First-principles data

compound & symmetry & system & functional & remark & result \\
\hline
AlB$_5$N$_6$ & P3m1, no. 156 & at 2.5 GPa & PBEsol & without LO-TO splitting & highest zone-center phonon frequency 1253 cm⁻¹ \\
TaIr$_3$ & P6$_3$/mmc, no. 194 & on the lattice of TaNi3 & vdW-DF3-opt2 & - & density of states within about 0.2 eV of the Fermi level 0.274 states/eV per atom \\